DFT results

- hydroxylated m-HfO2(-111) surface (OH coverage: 2.3 nm⁻² terminal, 2.3 nm⁻² bridging), band of the bend of OH bonded to two Hf (the higher in wavenumber of 2 such; one mode per cell) at the reacting site after the step O-H* + ZrCl4 → O-ZrCl3* + HCl, cell covering 1.3 square nanometres: r2SCAN+rVV10 (remark: not checked against measurements; the product may have lower forms) IR intensity per cell from the dynamic dipole normal to the surface 1.0 km/mol